Computed values

DFT (PBEsol) gives Ti substituting for Hf (site 2 of 2) in Hf2Ta3VC6 in P3m1 (1 in 8) a substitution energy of 0.12 eV.
PET-OMAD-S (machine-learned potential) gives Pb incorporated on the Zr sublattice (PbZr) in Y3Zr3TaN8 in R-3m, No. 166 (1 in 12) a substitution energy of 6.85 eV.
PET-OMat-S (machine-learned potential) gives Ir incorporated on the Hf sublattice (IrHf) in Hf2Ge in I4/mcm, No. 140 (1 in 16) a substitution energy of 1.18 eV.
DFT (PBEsol) gives Lu incorporated on the Y sublattice (LuY) in YFeC in P42/mmc, No. 131 (1 in 8) a substitution energy of -0.05 eV.